Crystal & Space group & Theory & Remark & Formation enthalpy [eV/atom] & expt. \\
\hline
WSeTe & C2/m & r²SCAN+rVV10 & - & -0.35 & - \\
Y2InN & Cmcm & DFT (LDA) & doubtful: it includes the strain energy of another functional's geometry & -1.42 & - \\
rock-salt BaO & Fm-3m & WC & doubtful: it includes the strain energy of another functional's geometry & -2.58 & formation enthalpy -553.5 kJ/mol, or -2.868 eV/atom (NaCl type, 298 K) \\
Mn2NPY & Cmcm, No. 63 & DFT (PBEsol) & doubtful: it relaxed to a cell whose proportions differ from the given one's by over 8% & -1.14 & - \\
Sr4PSbI2 & P2/m & WC & doubtful: it includes the strain energy of another functional's geometry & -1.47 & - \\
In$_2$Ga$_4$PAs$_5$ & P3m1 & BEEF-vdW & doubtful: it includes the strain energy of another functional's geometry & -0.26 & - \\
Fe2P2O7 & P21/c & DFT (r2SCAN) & - & -2.06 & - \\
Ni$_3$Cu$_2$Al & P-3m1 & hybrid DFT (HSE06) & doubtful: it includes the strain energy of another functional's geometry & -0.20 & - \\
Ag2BeSe4Sn & I-42m, No. 121 & MS0 & - & -0.35 & - \\
Nb$_4$Te$_5$S & Cm & DFT (r2SCAN) & doubtful: it includes the strain energy of another functional's geometry & -0.60 & - \\
V3SeS3 & Cm & DFT (r2SCAN) & - & -1.18 & - \\
FeRuAl$_6$ & Pmn2$_1$ & hybrid DFT (HSE06) & - & -0.37 & - \\